First-principles data

rhombohedral RuRh₄ (space group R3̄m)
functional: r2SCAN
heat of formation: 0.01 eV atom⁻¹

TmSc2In3Se6 (space group C2/m)
functional: r2SCAN+rVV10
heat of formation: -1.40 eV atom⁻¹

ZnRh3O6 (space group Cmmm)
functional: r2SCAN
heat of formation: -0.99 eV atom⁻¹

anti-Th3P4-type Nd₄Bi₃
functional: r2SCAN+rVV10
heat of formation: -1.05 eV atom⁻¹

orthorhombic Sc₄RhCu₃ (space group Pmmm)
functional: r2SCAN
heat of formation: -0.46 eV atom⁻¹

monoclinic FeIF₃ (space group P2₁/c)
functional: r2SCAN+U
heat of formation: -1.94 eV atom⁻¹

tetragonal V₇Co (space group I4/mmm)
functional: r2SCAN
heat of formation: -0.07 eV atom⁻¹

tetragonal La₂Rh₄PtSn₃ (space group P4̄m2)
functional: r2SCAN
heat of formation: -0.75 eV atom⁻¹

triclinic Fe₂ScSnO₆ (space group P1)
functional: r2SCAN+U
heat of formation: -2.27 eV atom⁻¹

monoclinic barium gallate (BaGa₂O₄) (space group Cc)
functional: r2SCAN
heat of formation: -2.40 eV atom⁻¹

hexagonal CaCuAg (space group P6̄m2)
functional: r2SCAN
heat of formation: -0.14 eV atom⁻¹

tetragonal Ac₂CuO₄ (space group I4/mmm)
functional: r2SCAN+U
heat of formation: -2.90 eV atom⁻¹

monoclinic FeSb(PO₄)₂ (space group P2₁/m)
functional: r2SCAN+U+rVV10
heat of formation: -2.10 eV atom⁻¹

monoclinic NaCuAsO₄ (space group P2₁/c)
functional: r2SCAN+U
heat of formation: -1.50 eV atom⁻¹

quaternary Heusler MnCoNiSn (space group F4̄3m)
functional: r2SCAN
heat of formation: -0.22 eV atom⁻¹

tetragonal Ba₂Au₄GeSi₃ (space group P4̄m2)
functional: r2SCAN
heat of formation: -0.48 eV atom⁻¹